InGaZnO4 quenched into the amorphous state at 3 K ps⁻¹, O atom (bonded to 2 In, 1 Ga and 1 Zn at 1.85 to 2.51 Å), quenched sample no. 3, free of defects; HSE06 on r²SCAN geometries (remark: such values missed their lab check; a learned potential made the glass; the sign means little, as η is near 1); ¹⁷O quadrupole coupling C_Q (eQV_zz/h): 3.87 MHz